PBEsol+DMFT predicts that the rhombohedral YCo2Zn(11-20) surface (R3m) (4.0 Å film) has a long-time d-shell moment in the paramagnet (maximum over sites) of 0.672 μ_B, an instantaneous d-shell moment (maximum over sites) of 1.541 μ_B and a mass enhancement factor of 1.940.
PBEsol+DMFT predicts that a (010) slab of LiFePb2O6 (about 8 Å thick (on the ordered crystal's own axes), with Zr for the outermost Pb) has a long-time d-shell moment in the paramagnet (maximum over sites) of 3.695 μ_B and an instantaneous d-shell moment (maximum over sites) of 3.849 μ_B.
PBEsol+DMFT predicts that cubic Mg2ZrRh (F-43m) has a long-time d-shell moment in the paramagnet (maximum over sites) of 0.073 μ_B and an instantaneous d-shell moment (maximum over sites) of 1.149 μ_B.
PBEsol+DMFT predicts that hexagonal VSn (P6/mmm) has a long-time d-shell moment in the paramagnet (maximum over sites) of 0.490 μ_B, an instantaneous d-shell moment (maximum over sites) of 1.977 μ_B and a mass enhancement factor of 1.558.
PBEsol+DMFT predicts that the point defect V_Hf× (15-fold site) in monoclinic Hf5MnSb2 (C2/c) (32-atom cell) has a long-time d-shell moment in the paramagnet (maximum over sites) of 0.636 μ_B and an instantaneous d-shell moment (maximum over sites) of 2.087 μ_B.
PBEsol+DMFT predicts that As substituting for Al in delafossite CuAlO2 (R-3m) (1 in 7) has a long-time d-shell moment in the paramagnet (maximum over sites) of 0.004 μ_B and an instantaneous d-shell moment (maximum over sites) of 0.367 μ_B.
PBEsol+DMFT predicts that SrMg2Rh (Cmcm) has a long-time d-shell moment in the paramagnet (maximum over sites) of 0.028 μ_B, an instantaneous d-shell moment (maximum over sites) of 0.854 μ_B and a mass enhancement factor of 1.020.
PBEsol+DMFT gives YMn7O12 (Im-3) (remark: not the ground state) a long-time d-shell moment in the paramagnet (maximum over sites) of 3.957 μ_B and an instantaneous d-shell moment (maximum over sites) of 4.034 μ_B.
PBEsol+DMFT gives the point defect Mo_i× in monoclinic WMo3C2 (P2) (24-atom cell) a long-time d-shell moment in the paramagnet (maximum over sites) of 0.108 μ_B and an instantaneous d-shell moment (maximum over sites) of 1.746 μ_B.
PBEsol+DMFT predicts that trigonal Co5Ag3 (P3m1) has a long-time d-shell moment in the paramagnet (maximum over sites) of 1.589 μ_B and an instantaneous d-shell moment (maximum over sites) of 1.859 μ_B.
PBEsol+DMFT predicts that the point defect Ni_Mn in tetragonal MnAl (P4/mmm) (12.5% Ni) has a long-time d-shell moment in the paramagnet (maximum over sites) of 2.524 μ_B and an instantaneous d-shell moment (maximum over sites) of 2.906 μ_B.
PBEsol+DMFT gives the monoclinic Fe5C2(0 0 1) surface (C2/c) (4.9 Å film) a long-time d-shell moment in the paramagnet (maximum over sites) of 2.327 μ_B and an instantaneous d-shell moment (maximum over sites) of 2.645 μ_B.